Calculated properties

Task: estimate the PBEsol result for monoclinic ordered GaAs0.5Sb0.5 (space group #8) (+1.5% [100] uniaxial strain).
Answer: elastic strain energy 1.852 meV/atom and axial stress under uniaxial loading (tensile positive) 1.558 GPa